r²SCAN predicts that SrAl2ZrO6 (space group P4/mmm) (at 6 GPa) has a theoretical bandgap of 2.2 eV.

PBE+D3(BJ) predicts that W2Mo2SeTe7 (space group Pm, monoclinic) ((001) biaxial strain, ε = +2%) has a volume of 24 A^3/atom.

PBE+U predicts that Rb2Fe2P2O9 (space group P-1, triclinic) has a largest atomic spin magnetic moment of 4.210 μB.

PBE predicts that ordered Sn0.2Si0.8C (space group R3m, rhombohedral) has a theoretical bandgap of 0.8 eV.